First-principles data

r2SCAN + SOC predicts that hole-type charge carriers in monoclinic mercury(II) molybdate (space group C2/c) has a Seebeck coefficient at 600 K and a carrier concentration of 1e+18 cm⁻³ of 730 μV/K, a Seebeck coefficient at 600 K and a carrier concentration of 1e+19 cm⁻³ of 532 μV/K, a Seebeck coefficient at 600 K and a carrier concentration of 1e+20 cm⁻³ of 336 μV/K and a Seebeck coefficient at 600 K and a carrier concentration of 1e+21 cm⁻³ of 153 μV/K.

r2SCAN + SOC predicts that hole-type charge carriers in orthorhombic Ba5Sb4 (space group Cmce) (remark: The undoped crystal's own electrons and holes change the coefficient by 10 μV/K or more up to 10¹⁹ per cm³ at 600 K and up to 10²⁰ at 900 K, and the second set's often at heavier doping and lower temperature too. Those values hang on the gap, and on giving electrons and holes the same relaxation time. r2SCAN usually makes a gap too narrow. HSE06 gives these bands a gap of 0.69 eV) has a Seebeck coefficient at 600 K and a carrier concentration of 1e+18 cm⁻³ of 195 μV/K, a Seebeck coefficient at 600 K and a carrier concentration of 1e+19 cm⁻³ of 323 μV/K, a Seebeck coefficient at 600 K and a carrier concentration of 1e+20 cm⁻³ of 178 μV/K and a Seebeck coefficient at 600 K and a carrier concentration of 1e+21 cm⁻³ of 18 μV/K.

HSE06 + SOC predicts that holes in SnB2S4 (space group Cccm) has a Seebeck coefficient at 600 K and a carrier concentration of 1e+18 cm⁻³ of 640 μV/K, a Seebeck coefficient at 600 K and a carrier concentration of 1e+19 cm⁻³ of 442 μV/K, a Seebeck coefficient at 600 K and a carrier concentration of 1e+20 cm⁻³ of 246 μV/K and a Seebeck coefficient at 600 K and a carrier concentration of 1e+21 cm⁻³ of 77 μV/K.

HSE06 + SOC gives hole-type charge carriers in cubic ordered ZnTe0.75Se0.25 (space group P-43m) a Seebeck coefficient at 600 K and a carrier concentration of 1e+18 cm⁻³ of 556 μV/K, a Seebeck coefficient at 600 K and a carrier concentration of 1e+19 cm⁻³ of 359 μV/K, a Seebeck coefficient at 600 K and a carrier concentration of 1e+20 cm⁻³ of 176 μV/K and a Seebeck coefficient at 600 K and a carrier concentration of 1e+21 cm⁻³ of 61 μV/K.

HSE06 + SOC predicts that hole-type charge carriers in hexagonal CaAgBi (space group P6_3/mmc) has a Seebeck coefficient at 600 K and a carrier concentration of 1e+18 cm⁻³ of -55 μV/K, a Seebeck coefficient at 600 K and a carrier concentration of 1e+19 cm⁻³ of -53 μV/K, a Seebeck coefficient at 600 K and a carrier concentration of 1e+20 cm⁻³ of -35 μV/K and a Seebeck coefficient at 600 K and a carrier concentration of 1e+21 cm⁻³ of 28 μV/K.

HSE06 + SOC predicts that CB electrons in trigonal WMo2Te4Se2 (space group P3m1) has a Seebeck coefficient at 600 K and a carrier concentration of 1e+18 cm⁻³ of -508 μV/K, a Seebeck coefficient at 600 K and a carrier concentration of 1e+19 cm⁻³ of -314 μV/K, a Seebeck coefficient at 600 K and a carrier concentration of 1e+20 cm⁻³ of -123 μV/K and a Seebeck coefficient at 600 K and a carrier concentration of 1e+21 cm⁻³ of -55 μV/K.

r2SCAN + SOC gives CB electrons in monoclinic ordered PtTe0.5Se1.5 (space group C2/m) (remark: The undoped crystal's own electrons and holes change the coefficient by 10 μV/K or more up to 10¹⁹ per cm³ at 300 K, up to 10²⁰ at 600 K and up to 10²⁰ at 900 K, and the second set's often at heavier doping and lower temperature too. Those values hang on the gap, and on giving electrons and holes the same relaxation time. r2SCAN usually makes a gap too narrow. HSE06 gives these bands a gap of 0.30 eV) a Seebeck coefficient at 600 K and a carrier concentration of 1e+18 cm⁻³ of -79 μV/K, a Seebeck coefficient at 600 K and a carrier concentration of 1e+19 cm⁻³ of -94 μV/K, a Seebeck coefficient at 600 K and a carrier concentration of 1e+20 cm⁻³ of -165 μV/K and a Seebeck coefficient at 600 K and a carrier concentration of 1e+21 cm⁻³ of -88 μV/K.

r2SCAN + SOC predicts that hole-type charge carriers in rhombohedral BiGaO3 (space group R3c) has a Seebeck coefficient at 600 K and a carrier concentration of 1e+18 cm⁻³ of 830 μV/K, a Seebeck coefficient at 600 K and a carrier concentration of 1e+19 cm⁻³ of 632 μV/K, a Seebeck coefficient at 600 K and a carrier concentration of 1e+20 cm⁻³ of 434 μV/K and a Seebeck coefficient at 600 K and a carrier concentration of 1e+21 cm⁻³ of 238 μV/K.

r2SCAN + SOC gives electrons in Ba2Cu2O3 (space group C2/m) a Seebeck coefficient at 600 K and a carrier concentration of 1e+18 cm⁻³ of -634 μV/K, a Seebeck coefficient at 600 K and a carrier concentration of 1e+19 cm⁻³ of -437 μV/K, a Seebeck coefficient at 600 K and a carrier concentration of 1e+20 cm⁻³ of -254 μV/K and a Seebeck coefficient at 600 K and a carrier concentration of 1e+21 cm⁻³ of -136 μV/K.

r2SCAN + SOC predicts that hole-type charge carriers in monoclinic Cu2CdGeTeSe3 (space group Cm) (remark: The undoped crystal's own electrons and holes change the coefficient by 10 μV/K or more up to 10¹⁸ per cm³ at 300 K, up to 10¹⁹ at 600 K and up to 10²⁰ at 900 K, and the second set's often at heavier doping and lower temperature too. Those values, of which some even have their sign reversed, hang on the gap, and on giving electrons and holes the same relaxation time. r2SCAN usually makes a gap too narrow. HSE06 gives these bands a gap of 0.72 eV) has a Seebeck coefficient at 600 K and a carrier concentration of 1e+18 cm⁻³ of -85 μV/K, a Seebeck coefficient at 600 K and a carrier concentration of 1e+19 cm⁻³ of 173 μV/K, a Seebeck coefficient at 600 K and a carrier concentration of 1e+20 cm⁻³ of 220 μV/K and a Seebeck coefficient at 600 K and a carrier concentration of 1e+21 cm⁻³ of 106 μV/K.

HSE06 + SOC gives hole-type charge carriers in monoclinic Sr2Bi2O2S3 (space group C2/m) a Seebeck coefficient at 600 K and a carrier concentration of 1e+18 cm⁻³ of 550 μV/K, a Seebeck coefficient at 600 K and a carrier concentration of 1e+19 cm⁻³ of 355 μV/K, a Seebeck coefficient at 600 K and a carrier concentration of 1e+20 cm⁻³ of 184 μV/K and a Seebeck coefficient at 600 K and a carrier concentration of 1e+21 cm⁻³ of 71 μV/K.

HSE06 + SOC gives CB electrons in monoclinic BiZnF5 (space group C2/c) a Seebeck coefficient at 600 K and a carrier concentration of 1e+18 cm⁻³ of -671 μV/K, a Seebeck coefficient at 600 K and a carrier concentration of 1e+19 cm⁻³ of -473 μV/K, a Seebeck coefficient at 600 K and a carrier concentration of 1e+20 cm⁻³ of -278 μV/K and a Seebeck coefficient at 600 K and a carrier concentration of 1e+21 cm⁻³ of -103 μV/K.

r2SCAN + SOC predicts that CB electrons in rhombohedral La3SnO6 (space group R-3) has a Seebeck coefficient at 600 K and a carrier concentration of 1e+18 cm⁻³ of -726 μV/K, a Seebeck coefficient at 600 K and a carrier concentration of 1e+19 cm⁻³ of -528 μV/K, a Seebeck coefficient at 600 K and a carrier concentration of 1e+20 cm⁻³ of -328 μV/K and a Seebeck coefficient at 600 K and a carrier concentration of 1e+21 cm⁻³ of -117 μV/K.

HSE06 + SOC gives CB electrons in rhombohedral TlBS2 (space group R-3m) a Seebeck coefficient at 600 K and a carrier concentration of 1e+18 cm⁻³ of -641 μV/K, a Seebeck coefficient at 600 K and a carrier concentration of 1e+19 cm⁻³ of -443 μV/K, a Seebeck coefficient at 600 K and a carrier concentration of 1e+20 cm⁻³ of -244 μV/K and a Seebeck coefficient at 600 K and a carrier concentration of 1e+21 cm⁻³ of -44 μV/K.

HSE06 + SOC gives CB electrons in orthorhombic SbSe (space group Imm2) a Seebeck coefficient at 600 K and a carrier concentration of 1e+18 cm⁻³ of 17 μV/K, a Seebeck coefficient at 600 K and a carrier concentration of 1e+19 cm⁻³ of -36 μV/K, a Seebeck coefficient at 600 K and a carrier concentration of 1e+20 cm⁻³ of -170 μV/K and a Seebeck coefficient at 600 K and a carrier concentration of 1e+21 cm⁻³ of -53 μV/K.

r2SCAN + SOC predicts that hole-type charge carriers in trigonal AlSiO3 (space group P-31m) has a Seebeck coefficient at 600 K and a carrier concentration of 1e+18 cm⁻³ of 632 μV/K, a Seebeck coefficient at 600 K and a carrier concentration of 1e+19 cm⁻³ of 435 μV/K, a Seebeck coefficient at 600 K and a carrier concentration of 1e+20 cm⁻³ of 246 μV/K and a Seebeck coefficient at 600 K and a carrier concentration of 1e+21 cm⁻³ of 115 μV/K.

r2SCAN + SOC gives CB electrons in orthorhombic Sr2CaMoO6 (space group Pmmn) a Seebeck coefficient at 600 K and a carrier concentration of 1e+18 cm⁻³ of -722 μV/K, a Seebeck coefficient at 600 K and a carrier concentration of 1e+19 cm⁻³ of -523 μV/K, a Seebeck coefficient at 600 K and a carrier concentration of 1e+20 cm⁻³ of -328 μV/K and a Seebeck coefficient at 600 K and a carrier concentration of 1e+21 cm⁻³ of -152 μV/K.

r2SCAN + SOC predicts that holes in monoclinic As2Se3 (space group P21/c) has a Seebeck coefficient at 600 K and a carrier concentration of 1e+18 cm⁻³ of 644 μV/K, a Seebeck coefficient at 600 K and a carrier concentration of 1e+19 cm⁻³ of 446 μV/K, a Seebeck coefficient at 600 K and a carrier concentration of 1e+20 cm⁻³ of 251 μV/K and a Seebeck coefficient at 600 K and a carrier concentration of 1e+21 cm⁻³ of 85 μV/K.

HSE06 + SOC gives CB electrons in post-titanite CaGe2O5 a Seebeck coefficient at 600 K and a carrier concentration of 1e+18 cm⁻³ of -440 μV/K, a Seebeck coefficient at 600 K and a carrier concentration of 1e+19 cm⁻³ of -247 μV/K and a Seebeck coefficient at 600 K and a carrier concentration of 1e+20 cm⁻³ of -89 μV/K.

HSE06 + SOC predicts that hole-type charge carriers in monoclinic thallium(I) carbonate (space group C2/m) has a Seebeck coefficient at 600 K and a carrier concentration of 1e+18 cm⁻³ of 724 μV/K, a Seebeck coefficient at 600 K and a carrier concentration of 1e+19 cm⁻³ of 526 μV/K, a Seebeck coefficient at 600 K and a carrier concentration of 1e+20 cm⁻³ of 330 μV/K and a Seebeck coefficient at 600 K and a carrier concentration of 1e+21 cm⁻³ of 148 μV/K.

r2SCAN + SOC gives CB electrons in monoclinic AgV3O8 (space group P2_1/m) (remark: The undoped crystal's own electrons and holes change the coefficient by 10 μV/K or more up to 10¹⁸ per cm³ at 600 K and up to 10¹⁹ at 900 K, and the second set's often at heavier doping and lower temperature too. Those values hang on the gap, and on giving electrons and holes the same relaxation time. r2SCAN usually makes a gap too narrow. HSE06 gives these bands a gap of 2.04 eV) a Seebeck coefficient at 600 K and a carrier concentration of 1e+18 cm⁻³ of -722 μV/K, a Seebeck coefficient at 600 K and a carrier concentration of 1e+19 cm⁻³ of -544 μV/K, a Seebeck coefficient at 600 K and a carrier concentration of 1e+20 cm⁻³ of -346 μV/K and a Seebeck coefficient at 600 K and a carrier concentration of 1e+21 cm⁻³ of -146 μV/K.

r2SCAN + SOC gives electrons in Na2UTe2O10 (space group C2/m) (remark: The electrons are so heavy that they may hop rather than move in bands, which the calculation assumes) a Seebeck coefficient at 600 K and a carrier concentration of 1e+18 cm⁻³ of -784 μV/K, a Seebeck coefficient at 600 K and a carrier concentration of 1e+19 cm⁻³ of -586 μV/K, a Seebeck coefficient at 600 K and a carrier concentration of 1e+20 cm⁻³ of -386 μV/K and a Seebeck coefficient at 600 K and a carrier concentration of 1e+21 cm⁻³ of -181 μV/K.

r2SCAN + SOC predicts that CB electrons in rhombohedral Sr4ZnRe2O12 (space group R-3m) has a Seebeck coefficient at 600 K and a carrier concentration of 1e+18 cm⁻³ of -791 μV/K, a Seebeck coefficient at 600 K and a carrier concentration of 1e+19 cm⁻³ of -592 μV/K, a Seebeck coefficient at 600 K and a carrier concentration of 1e+20 cm⁻³ of -394 μV/K and a Seebeck coefficient at 600 K and a carrier concentration of 1e+21 cm⁻³ of -196 μV/K.

r2SCAN + SOC predicts that hole-type charge carriers in monoclinic Sr2LaTaO6 (space group P2_1/c) (remark: The holes are so heavy that they may hop rather than move in bands, which the calculation assumes) has a Seebeck coefficient at 600 K and a carrier concentration of 1e+18 cm⁻³ of 827 μV/K, a Seebeck coefficient at 600 K and a carrier concentration of 1e+19 cm⁻³ of 628 μV/K, a Seebeck coefficient at 600 K and a carrier concentration of 1e+20 cm⁻³ of 430 μV/K and a Seebeck coefficient at 600 K and a carrier concentration of 1e+21 cm⁻³ of 231 μV/K.